Calculated properties

crystal  method  VBM-referenced energy of the first level [eV]  last defect level's depth below Ec [eV]  log10(J_dark) [A/cm²]
Si layer (2 µm, dopant density 8e15 atoms/cm³) containing Te–Ga defects  VASP (PBE, one k-point)  0.836  0.318  -20.1
Se–Ga defect in Si (thickness 8 µm, doping 3e14 cm⁻³)  VASP (PBE, one k-point)  0.707  0.448  -16.7
7 µm silicon layer with tellurium impurities and a doping concentration of 3×10^15 cm^-3  VASP (PBE, full mesh)  0.518  0.352  -17.0